Simulation summary

Crystal; Case; Theory; Remark; Shortest Ru–Al bond length [Å]; Longest Ru–Al bond [Å]; min. Ru-Ru bond distance [Å]; Largest bond length d(Ru–Ru) [Å]; Surface–adsorbate Ru–Ti bond length [Å]; Surface–adsorbate Ru–I bond length [Å]
RuAl(110) (clean surface); "surface Ru atom (bonded to 6 Al and 4 Ru, and to Ti and I of the adsorbate; 0.2 Å above the adsorbate-free surface's top heavy atom) beside intact adsorbed TiI4, surface concentration Γ = 1.00 nm⁻²"; r2SCAN+rVV10; "partly dissociated, with a bond stretched by over 18%; at best metastable, as a reacted form is lower"; 2.50; 2.73; 2.87; 3.18; 2.38; 2.88